r2SCAN+rVV10 gives Al$_2$CS [No. 122] a V/N of 15.2 Å³/atom.
r2SCAN+U+rVV10 gives CrOF [No. 31] a bulk modulus of 178 GPa.
r2SCAN gives AgNa$_2$F$_4$(11$\bar{2}$) surface [No. 14] a surface formation energy of 0.38 J m-2.
r2SCAN gives Ni$_4$GdSi [No. 65] an elastic shear modulus of 75 GPa and an E of 196 GPa.
HSE06 predicts that GaAuO$_2$ [No. 194] has a theoretical electronic band gap of 1.05 eV.
r2SCAN predicts that CdEu$_3$O [No. 221] has an elastic shear modulus of 27.1 GPa and an E of 68 GPa.
r2SCAN gives Ag3Ni3TeO8 [C2/m] an E$_f$ of -0.82 eV atom⁻¹.
r2SCAN predicts that Au$_2$Ta(11$\bar{2}$0) surface [No. 191] has a vacuum work function of 5.37 eV.